Computed values

When a pair made of nitrogen substituting for oxygen and aluminum substituting for hafnium in m-HfO2 (charge -1, spin 1/2, on the O site with 3 Hf at a mean 2.08 Å, about C1 symmetry, nucleus: Hf with 6 O at 2.04 to 2.27 Å and 1 N at 2.20 Å, 2.2 Å from the atom with the most spin) is calculated with r2SCAN on HSE06 geometries (remark: this charge is never the stable one), the net spin on the atom (in its Voronoi cell) is -0.007 electrons.
We ran PBEsol on HSE06 geometries on a substitutional scandium dopant in c-Si (charge 0, spin 1/2, about Cs symmetry, nucleus: Si with 4 Si at 2.35 to 2.36 Å, 5.56 Å from the atom with the most spin, mean of 3 alike) (remark: sensitive to the k-mesh) and found that its net spin on the atom (in its Voronoi cell) is 0.016 electrons.
When iron substituting for silicon in β-N4Si3 (P63/m) (charge +1, spin 5/2, about Cs symmetry, nucleus: Si with 4 N at 1.72 to 1.76 Å, 3.17 Å from the atom with the most spin) is calculated with PBEsol on HSE06 geometries (remark: a state with opposed spins is lower; not HSE06's ground state; not a gapped ground state in this method), the net spin on the atom (in its Voronoi cell) is 0.006 electrons.
When a pair made of phosphorus substituting for silicon and carbon substituting for silicon in α-quartz O2Si (P3221) (charge 0, spin 1/2, about C1 symmetry, nucleus: Si with 4 O at 1.61 to 1.62 Å, 2.89 Å from the atom with the most spin) is calculated with PBEsol on HSE06 geometries (remark: this charge is never the stable one), the net spin on the atom (in its Voronoi cell) is 0.017 electrons.
We ran r2SCAN on HSE06 geometries on the carbon self-interstitial in zinc blende CSi (3C polytype, charge +1, spin 1/2, about D2 symmetry, nucleus: Si with 4 C at 1.83 to 1.87 Å, 1.83 Å from the atom with the most spin, mean of 4 alike) and found that its net spin on the atom (in its Voronoi cell) is 0.026 electrons.
We ran r2SCAN on HSE06 geometries on B on Ge's site next to a vacancy of Si in zinc-blende SiGe (F-43m) (an ordered alloy, charge 0, spin 1/2, about Cs symmetry, nucleus: Si with 4 Ge at 2.40 to 2.41 Å, 6.08 Å from the atom with the most spin, mean of 2 alike) and found that its net spin on the atom (in its Voronoi cell) is 0.021 electrons.